LC-ωPBE-D3(BJ)/SMD//B3LYP-D4 predicts that Si–Si bond cleavage in the silicon cluster model SiH2F-SiH3 by OH⁻ in the presence of N(CH3)4⁺ in aqueous solution (microsolvated by 3 additional H2O, c(preassociated etchant) = 1 mol/L, associative path) (remark: this method missed its lab check; rough, as its top isn't a saddle) has a Gibbs free energy barrier at 25 °C (largest rise from the reactants or any preceding minimum) of 41.0 kJ mol⁻¹ and a log10 k (Eyring, per bond, k in s⁻¹, 25 °C, 1 M preassociated etchant) of 5.6. PBE0-D3(BJ) on r2SCAN+rVV10 geometries predicts that the reaction Ga-O + H2 → Ga-H + H-O of one molecule with one Ga-O bond in amorphous Ga2O3 (at one 1.78 Å bond picked for a low transition state and for a low product, with the attacked Ga bonded to 4 O, and the leaving O to 2 Ga at an angle of 140° to the bond) (remark: barely checked against measurements; a learned potential made the glass; probably about 0.2 eV too low, to judge by coupled cluster on molecules; the search is unsure in glasses with a metal; reducing the cations instead may be far more favourable; the attacked bond doesn't fully break) has a relative TS energy ΔETS (w.r.t. the gas-phase reactant and guest-free glass) of 0.58 eV and an activation energy Ea from the lowest-energy pre-reaction state at the bond of 0.37 eV. HSE predicts that the complex formed by a Mg atom occupying a Hf lattice site and a Si atom occupying a Hf lattice site in monoclinic HfO2 (charge -1, spin 1/2, about C1 symmetry, nucleus: Si with 5 O at 1.67 to 1.84 Å, part of the defect, 1.72 Å from the atom with the most spin) (remark: this charge is never the stable one; the isotropic part lacks core polarization) has an isotropic hyperfine interaction with the ²⁹Si nucleus of 22.0 MHz and a ²⁹Si dipolar hyperfine coupling T (A∥ = a_iso + 2T) of -0.54 MHz. r²SCAN predicts that an O atom (bonded to 3 In and 1 Ga; 2.75 Å from the defect) at an O vacancy holding one H (charge -1; as H on metal; the missing O was bonded to 1 In and 2 Ga; nearest metals In at 1.5 Å, Ga at 2.1 Å, Ga at 2.1 Å, In at 3.2 Å and Ga at 3.4 Å) in amorphous In-Ga oxide (In:Ga = 2:1) (remark: not checked against measurements; a learned potential made the glass; the structure isn't a minimum in HSE06; it may ionize in a larger cell; metals trap two of the electrons, and in HSE06 such forms are almost never as stable as charge +1; without the cell's charged background, about 0.2 eV higher per unit of positive charge; with the core hole its sign may differ) has an initial-state oxygen 1s core-electron binding energy minus its mean value in the film without defects of -0.01 eV and an initial-state contribution to the O 1s binding energy shift, referenced to the same atom with no defect present of 0.09 eV.